Calculated properties

Calculations on PdK2H2F8 in P2_1/c, no. 14 with r²SCAN yield an electron mass (along b) of 9.6 m_e and an electron mass (along c) of 10 m_e. Calculations on AuAsO2 in C2, no. 5 with r2SCAN+rVV10 yield an electron mass (at 10° from c) of 0.13 m_e, an electron mass (at 10° from the normal to the bc plane) of 0.82 m_e and an electron mass (along b) of 1.7 m_e. With r2SCAN+U, we obtain for NiMgAs2O7 in P2_1/c, no. 14 an electron mass (at 9° from the normal to the ab plane) of 0.45 m_e and an electron mass (across that direction) of 0.49 m_e. Calculations on PtZnCl6 in C2, no. 5 with r2SCAN+rVV10 yield an electron mass (at 7° from [101]) of 1.2 m_e, an electron mass (along b) of 4.4 m_e and an electron mass (at 7° from [10−1]) of 16 m_e. Calculations on Nb2ZrBaO8 in P-3m1, no. 164 with r²SCAN yield an electron mass (in the ab plane) of 0.89 m_e and an electron mass (along c) of 2.9 m_e. Calculations on TcLaLi2N4 in Pmn2_1, no. 31 with r²SCAN yield an electron mass (along a) of 2.0 m_e, an electron mass (along c) of 2.3 m_e and an electron mass (along b) of 5.3 m_e. Calculations on LiTl2AgS4 in I-4 with r2SCAN+rVV10 yield an electron mass (in the ab plane) of 0.15 m_e and an electron mass (along c) of 0.17 m_e. Calculations on YbNaAs2O7 in C2, no. 5 with r²SCAN yield an electron mass (at 23° from [101]) of 25 m_e and an electron mass (along b) of 32 m_e. Calculations on C12H16Cl4N2O6Pd in P-1, no. 2 with r2SCAN+rVV10 yield an electron mass (at 18° from [1−1−1]) of 2.5 m_e, an electron mass (at 3° from [01−1]) of 2.9 m_e and an electron mass (at 17° from [111]) of 5.7 m_e. With r2SCAN+rVV10, we obtain for MoW3Te2Se6 in P3m1, no. 156 an electron mass (in the ab plane) of 0.51 m_e. With r2SCAN+rVV10, we obtain for GaSeBr7 in Pc, no. 7 an electron mass (along b) of 1.4 m_e and an electron mass (along a) of 1.6 m_e. With r2SCAN+U, we obtain for SrNiSi2O6 in C2/c an electron mass (along a) of 48 m_e.